compound & space group & system & functional & remark & result \\
\hline
sinoite (Si$_{2}$N$_{2}$O) & - & B–N complex (BSi–NO), charge 0, spin 1, about C1 symmetry, nucleus: N with 1 B at 1.59 Å and 1 Si at 1.80 Å, part of the defect and with the most spin & r2SCAN on HSE06 geometries & in a test radical the isotropic part was over 25% off the all-electron value & isotropic ¹⁴N hyperfine coupling a 46.1 MHz; axial ¹⁴N hyperfine coupling b (A∥ = a + 2b) -19.3 MHz \\
wurtzite AlN & P6$_{3}$mc, hexagonal & S–vacancy complex (SN–VN), charge +1, spin 1/2, about C1 symmetry, nucleus: N with 4 Al at 1.87 to 1.89 Å, 3.27 Å from the atom with the most spin, mean of 2 alike & PBEsol on HSE06 geometries & - & isotropic ¹⁴N hyperfine coupling a 14.1 MHz; axial ¹⁴N hyperfine coupling b (A∥ = a + 2b) 2.04 MHz; quadrupole coupling eQVzz/h of ¹⁴N -0.17 MHz; net spin on the atom (in its Voronoi cell) 0.045 electrons \\